Calculated properties

We ran HSE06 ΔSCF on r2SCAN geometries on the O atom (of those within 4 Å) whose 1s level changes most at an O vacancy holding one H (charge +1) in non-crystalline In–Ga–Zn oxide with [In]:[Ga]:[Zn] = 2:1:2 (remark: not checked against measurements; a learned potential made the glass; without the cell's charged background, about 0.2 eV higher per unit of positive charge; some sites include a lasting rearrangement of the glass) and found that its O 1s ⟨ΔE$_b$⟩ over 12 sites (zero at the mean O binding energy of the film without defects) is 0.15 eV, its lowest O 1s core-level shift among 12 sites, relative to the mean O 1s binding energy of the defect-free film is -0.49 eV and its O 1s chemical shift with respect to the average O 1s binding energy in the defect-free film, highest of 12 sites is 0.90 eV.
When a hydrogen interstitial adjacent to magnesium at the aluminum position in α-Al$_2$O$_3$ (charge 0, atom: O with 1 H at 1.00 Å, 3 Al at 1.90 to 2.16 Å and 1 Mg at 2.22 Å, 1.0 Å from the defect) is calculated with r2SCAN ΔSCF (remark: such values missed their lab check), the O 1s core-level binding energy shift from the defect-free crystal is 2.01 eV, the O 1s initial-state CLS vs. defect-free bulk is 1.80 eV and the ΔE$_B$(O 1s) due to final-state effects (vs. the pristine host) is 0.21 eV.
We ran HSE06 ΔSCF on an O atom (bonded to 1 Si at 1.63 Å, 1 Al at 2.03 Å and 1 Ga at 2.03 Å; bonded to the added Si; 0.9 Å into the amorphous InGaZnO4 from the interface) at Si on Ga's site with added H (charge +2; 2.2 Å into the amorphous InGaZnO4 from the interface) in a stack of amorphous Al2O3 on amorphous InGaZnO4 (remark: atoms' shifts narrowly missed their lab check; one small model of the interface; includes a wider rearrangement of the stack) and found that its O 1s chemical shift relative to the same atom in the absence of the defect is 1.71 eV.
When an O atom (of a hydroxyl; neighbours Zn at 2.03 Å (which has 4 O), Zn at 2.05 Å (4 O), In at 2.15 Å (5 O); H at 0.969 Å; 0.97 Å from the defect) at an O vacancy holding two H (charge +2; as one H on metal and a hydroxyl; the missing O was bonded to 2 Ga and 1 Zn; nearest metals Ga at 1.8 Å, Zn at 2.0 Å, Ga at 2.7 Å, Zn at 3.1 Å and Zn at 3.6 Å) in a-InGaZnO$_4$ at a low density of 5.24 g/cm³ is calculated with r2SCAN ΔSCF (remark: a learned potential made the glass; without the cell's charged background, about 0.2 eV higher per unit of positive charge), the ΔBE(O 1s) relative to the O mean in the defect-free film is 1.98 eV.
When an O atom (neighbours Zn at 1.93 Å (which has 4 O), Zn at 1.95 Å (5 O), In at 2.08 Å (5 O); 2.64 Å from the defect) at interstitial H (charge -1; as H on metal; nearest metals In at 1.8 Å, In at 1.9 Å, Zn at 3.1 Å, In at 3.3 Å and Ga at 3.3 Å) in non-crystalline In–Ga–Zn oxide with [In]:[Ga]:[Zn] = 4:1:1 is calculated with HSE06 ΔSCF on r2SCAN geometries (remark: not checked against measurements; a learned potential made the glass; usually not the lowest form at this charge; without the cell's charged background, about 0.2 eV higher per unit of positive charge), the ΔBE(O 1s) relative to the O mean in the defect-free film is -1.08 eV.
When an O atom (bonded to C, and to Si of the surface; accepting an H bond from O) of intact adsorbed acetylacetone (enol) on bare NiSi(010), in the setting Pnma, whose b is the shortest axis (coverage 0.89 per nm²) is calculated with PBEsol ΔSCF on r2SCAN+rVV10 geometries (remark: not checked against measurements; the thin slab distorts; the surface is metastable, as it has a lower form), the core-level O 1s binding-energy shift (relative to O bonded to C in gaseous Hacac, after adding the adsorbate-free surface's work function) is -0.12 eV.
We ran PBEsol ΔSCF on HSE06 geometries on an O atom (bonded to 1 Si at 1.65 Å and 2 Hf at 2.11 to 2.27 Å; 2.4 Å from the defect's centre; 0.1 Å into the amorphous SiO2 from the interface) at an O vacancy (charge 0; 0.5 Å into the monoclinic HfO2 from the interface) in a stack of HfO$_2$ (monoclinic, (001) orientation) on SiO$_2$ (amorphous) (remark: atoms' shifts narrowly missed their lab check; one small model of the interface) and found that its O 1s chemical shift relative to the same atom in the absence of the defect is 0.00 eV, its contribution of initial-state effects to the oxygen 1s XPS shift compared with the same atom without the defect is 0.11 eV and its final-state relaxation contribution to the O 1s BE shift vs. the same atom with no defect is -0.11 eV.
We ran RPBE ΔSCF on r2SCAN+rVV10 geometries on an O atom (bonded to H and C; donating an H bond to O) of intact adsorbed HCOOH on 0.5 ML O(3-fold hollow)/Mo(110)-(2×1) (areal coverage of 0.89 per square nanometer) (remark: not checked against measurements; at best metastable, as a reacted form is lower) and found that its XPS chemical shift of O 1s vs. O bonded to H and C in the free HCOOH molecule, corrected by adding the adsorbate-free surface's work function is -2.55 eV.